Simulation summary

HSE06 + SOC predicts that BiTeS in C2/m has an equilibrium electron-hole pair density of the undoped crystal at 300 K of 1.9e+19 per cm³, an equilibrium electron-hole pair density of the undoped crystal at 600 K of 3.5e+19 per cm³ and an equilibrium electron-hole pair density of the undoped crystal at 900 K of 6.4e+19 per cm³.

r2SCAN + SOC predicts that weberite-type Na<sub>2</sub>Te<sub>2</sub>O<sub>7</sub> (remark: The holes are so heavy that they may hop rather than move in bands, which the calculation assumes) has an equilibrium electron-hole pair density of the undoped crystal at 900 K of 1.1e+16 per cm³.

HSE06 + SOC predicts that Sr2Zn2O2TeS in P3m1 has an equilibrium electron-hole pair density of the undoped crystal at 900 K of 9.2e+15 per cm³.

r2SCAN + SOC predicts that bismuth copper oxysulfide in No. 129 (remark: The undoped crystal's own electrons and holes change the coefficient by 10 μV/K or more up to 10¹⁹ per cm³ at 600 K and up to 10²⁰ at 900 K, and the second set's often at heavier doping and lower temperature too. Those values, of which some even have their sign reversed, hang on the gap, and on giving electrons and holes the same relaxation time. r2SCAN usually makes a gap too narrow. HSE06 gives these bands a gap of 0.97 eV) has an equilibrium electron-hole pair density of the undoped crystal at 300 K of 1.9e+16 per cm³, an equilibrium electron-hole pair density of the undoped crystal at 600 K of 2.5e+18 per cm³ and an equilibrium electron-hole pair density of the undoped crystal at 900 K of 1.7e+19 per cm³.

r2SCAN + SOC gives ordered Ba<sub>1.5</sub>Sr<sub>1.5</sub>SbN in No. 194 (remark: The undoped crystal's own electrons and holes change the coefficient by 10 μV/K or more up to 10¹⁸ per cm³ at 900 K, and the second set's often at heavier doping and lower temperature too. Those values hang on the gap, and on giving electrons and holes the same relaxation time. r2SCAN usually makes a gap too narrow. HSE06 gives these bands a gap of 1.25 eV) an equilibrium electron-hole pair density of the undoped crystal at 600 K of 3.7e+15 per cm³ and an equilibrium electron-hole pair density of the undoped crystal at 900 K of 1.9e+17 per cm³.

HSE06 + SOC gives Bi1 La3 O4 Se3 in No. 38 an equilibrium electron-hole pair density of the undoped crystal at 900 K of 1.5e+15 per cm³.

HSE06 + SOC predicts that Ca5 F1 P3 in No. 193 has an equilibrium electron-hole pair density of the undoped crystal at 900 K of 1.7e+16 per cm³.

r2SCAN + SOC gives BaAg<sub>2</sub>O<sub>4</sub> (barium silver oxide) in No. 88 (remark: The undoped crystal's own electrons and holes change the coefficient by 10 μV/K or more up to 10¹⁹ per cm³ at 900 K, and the second set's often at heavier doping and lower temperature too. Those values hang on the gap, and on giving electrons and holes the same relaxation time. r2SCAN usually makes a gap too narrow. HSE06 gives these bands a gap of 2.45 eV; The holes are so heavy that they may hop rather than move in bands, which the calculation assumes) an equilibrium electron-hole pair density of the undoped crystal at 600 K of 1e+16 per cm³ and an equilibrium electron-hole pair density of the undoped crystal at 900 K of 1.1e+18 per cm³.